Simulation summary

With PBEsol, we obtain for VPt<sub>3</sub>Zn<sub>2</sub> (P4/mmm) ((001) biaxial strain, ε = -1.6%) an electronic DOS in a window of about ±0.2 eV centered on the Fermi energy of 0.484 states/eV per atom, an E<sub>strained</sub> − E<sub>unstrained</sub> of 7.723 meV atom⁻¹ and an average in-plane stress (tensile positive) of -5.649 GPa. With r2SCAN, we obtain for TiNiCo<sub>2</sub> (P4/mmm) (remark: doubtful) an electronic DOS in a window of about ±0.2 eV centered on the Fermi energy of 0.519 states/eV per atom, a mean Fermi speed of 3.119 10⁵ m/s, a spin polarization near E<sub>F</sub> of -86.71 % and a highest spin moment of any atom of 1.330 μB. With PBEsol, we obtain for TiRhAgAl (I-4m2) an electronic DOS in a window of about ±0.2 eV centered on the Fermi energy of 0.835 states/eV per atom and a mean Fermi speed of 2.520 10⁵ m/s. With LDA, we obtain for CsRbIrCl<sub>4</sub>Br<sub>2</sub> (I-4m2) an electronic DOS in a window of about ±0.2 eV centered on the Fermi energy of 0.874 states/eV per atom, a spin polarization near E<sub>F</sub> of -44.29 % and a highest spin moment of any atom of 0.523 μB. Calculations on ZrAu<sub>3</sub> (Pmmn) ((010) biaxial strain, ε = +3%) with OFR2 yield an electronic DOS in a window of about ±0.2 eV centered on the Fermi energy of 0.541 states/eV per atom. Calculations on CsFe<sub>2</sub>Sb<sub>2</sub> (I4/mmm) with r2SCAN yield an electronic DOS in a window of about ±0.2 eV centered on the Fermi energy of 0.556 states/eV per atom, a spin polarization near E<sub>F</sub> of -28.50 % and a highest spin moment of any atom of 2.731 μB. With HSE06, we obtain for Pb2Se3 (R-3c) (-0.5% biaxial strain in the (0001) plane) an electronic DOS in a window of about ±0.2 eV centered on the Fermi energy of 0.648 states/eV per atom. Calculations on ordered Hf<sub>0.125</sub>Zr<sub>0.875</sub> (Immm) (biaxially strained by +2.4% in the (100) plane, cell otherwise fixed) with PBEsol yield an electronic DOS in a window of about ±0.2 eV centered on the Fermi energy of 1.135 states/eV per atom, an E<sub>strained</sub> − E<sub>unstrained</sub> of 18.82 meV atom⁻¹ and an average in-plane stress (tensile positive) of 5.440 GPa. Experimentally, Li (Im-3m) has a longitudinal speed of sound of 6030 m/s. Experimentally, Li (bcc, Im-3m) has a Poisson's ratio of 0.36 (298 K). Experimentally, Li (phase not stated) has a transverse speed of sound of 2820 m/s (83 K). Calculations on hcp Li (P6<sub>3</sub>/mmc) with PBEsol yield an electronic DOS in a window of about ±0.2 eV centered on the Fermi energy of 0.491 states/eV per atom, a mean Fermi speed of 7.841 10⁵ m/s, a total energy with respect to the body-centered cubic phase of -0.87 meV atom⁻¹, a Poisson's ratio (Hill) of 0.352, an isotropic aggregate V<sub>P</sub> of 5.868 km/s and a polycrystalline transverse sound velocity of 2.806 km/s. With vdW-DF-cx, we obtain for MgRhSi<sub>2</sub> (P2<sub>1</sub>/m) an electronic DOS in a window of about ±0.2 eV centered on the Fermi energy of 0.330 states/eV per atom. Calculations on CrMnPt<sub>6</sub> (P4/mmm) ((110) biaxial strain, ε = -2%) with r2SCAN yield an electronic DOS in a window of about ±0.2 eV centered on the Fermi energy of 1.012 states/eV per atom, a spin polarization near E<sub>F</sub> of 41.05 %, a highest spin moment of any atom of 4.048 μB and an average in-plane stress (tensile positive) of -7.321 GPa. With r2SCAN, we obtain for CrCdO<sub>2</sub> (R-3m) an electronic DOS in a window of about ±0.2 eV centered on the Fermi energy of 0.348 states/eV per atom, a mean Fermi speed of 3.758 10⁵ m/s, a spin polarization near E<sub>F</sub> of 63.68 % and a highest spin moment of any atom of 2.684 μB.